DFT results

compound	symmetry	case	theory	result
hexagonal C2Cr2TiV	P6_3/mmc	constrained to the TiCr2AlC2 lattice	PBEsol+DMFT	computed bandgap 0.00 eV
NbW3Co8	P-4m2	-	optB86b-vdW	magnetic moment 0.20 μB per atom